1. IrPSb in P2₁/c, monoclinic, O dopant on a P site, under the most favorable growth conditions for the defect: r2SCAN with HSE06 band edges (remark: further charges may be stable) energy of defect formation with the Fermi level at the gap centre 2.65 eV
2. BiCs₅Mo₄O₁₆ in C2/c, monoclinic, F dopant on an O site, site (0.2, 0.44, 0.49), multiplicity 8, Wyckoff letter f: r2SCAN with HSE06 band edges ZPL position for hole capture by a center of charge 0 3.56 eV, relaxation energy for hole capture in charge state 0 1.73 eV, mean phonon energy ħω for hole capture at q = 0 55 meV, ΔE_b (classical, nonradiative hole capture, q = 0) 0.49 eV, peak emission energy E_em for hole capture at charge 0 (if radiative) 1.83 eV, PL band width W(300 K) for hole capture by the 0 state 0.82 eV
3. BaOSZn in Cmcm, orthorhombic, (001)-oriented surface, outermost layer half a layer of BaZnS, subsurface O: DFT-r2SCAN azimuthally averaged tensile surface stress 0.7 N/m
4. 4H-CSi, Mg–Ge complex (Mg_Si–Ge_Si): DFT-r2SCAN complex binding energy for Ge_Si⁰ + Mg_Si⁺¹ -> (Ge_Si-Mg_Si)⁺¹ (> 0 is attractive) -0.03 eV, complex binding energy for Ge_Si⁰ + Mg_Si⁰ -> (Ge_Si-Mg_Si)⁰ (> 0 is attractive) -0.04 eV, complex binding energy for Ge_Si⁰ + Mg_Si⁻¹ -> (Ge_Si-Mg_Si)⁻¹ (> 0 is attractive) -0.05 eV, complex binding energy for Ge_Si⁰ + Mg_Si⁻² -> (Ge_Si-Mg_Si)⁻² (> 0 is attractive) -0.10 eV
5. As₃In₅S₃ in Pmm2, orthorhombic, (110)-oriented surface, outermost layer half a layer of In, subsurface S, from the bulk band edges: r2SCAN+rVV10 IP 5.50 eV
6. As₂O₈SrZn₂ in P2₁/c, monoclinic, Si dopant on an As site, 4e position (0.06, 0.08, 0.75), grown under conditions most conducive to this defect: r2SCAN with HSE06 band edges (remark: further charges may be stable) energy of defect formation with the Fermi level at the gap centre 1.05 eV
7. Bi₆O₁₂Te in R3̄, rhombohedral, Te self-interstitial, under the most favorable growth conditions for the defect: r2SCAN+rVV10 with HSE06 band edges (remark: further charges may be stable) energy of defect formation with the Fermi level at the gap centre 4.29 eV
8. GeHf₃O₈ in P4̄3m, cubic, N dopant on an O site, at (0.2, 0.2, 0.2) on a 4e lattice site: r2SCAN with HSE06 band edges (remark: further charges may be stable) 300 K emission peak width (FWHM) for capture of a CBM electron by the 0 charge state 0.68 eV